Computed values

DFT-HSE06 predicts that vanadium at the tellurium position in Li2ZrTeO6 (space group R3, rhombohedral) (1 in every 4 substituted) has a computed largest gap near E_F of 3.106 eV, a computed HOMO-LUMO gap of 0.667 eV, a total spin moment m_s of the cell of 1 μB and a maximum site-projected spin moment of 0.272 μB. Experimentally, undoped Li2ZrTeO6 (R3) has a band gap of 4.06 eV.
HSE06@PBE predicts that a neutral missing tellurium atom (v(Te)) (3-fold site) in GeSb2Se2Te2 (space group R3m, rhombohedral) (periodic cell with 28 atoms) has a computed largest gap near E_F of 0.401 eV and a computed HOMO-LUMO gap of 0.401 eV.
DFT-PBEsol gives In2Ga2AlP5 (space group Cm, monoclinic) a computed largest gap near E_F of 0.830 eV and a computed HOMO-LUMO gap of 0.830 eV.
HSE06@PBE gives a neutral missing sulfur atom (v(S)) in a sheet of WMo2S6 (periodic cell with 36 atoms) a computed largest gap near E_F of 1.787 eV and a computed HOMO-LUMO gap of 1.787 eV.